r2SCAN+rVV10 gives the reaction (O)2Zr(NMe2)2* + H2O → (O)2Zr(NMe2)(OH)* + HNMe2 (co-reactant's ligand exchange; following O-H* + Zr(NMe2)4 → O-Zr(NMe2)3* + HNMe2 and then O-H* + O-Zr(NMe2)3* → (O)2Zr(NMe2)2* + HNMe2; the grafted Zr is bonded to two O and one OH of the surface) on amorphous SiO2 with 4.1 OH per nm² (1.45 nm² cell) (remark: not checked against measurements; includes a rearrangement of the surface; one patch of a glass that a learned potential made) an adsorption energy before reaction (negative if bound) of -0.82 eV.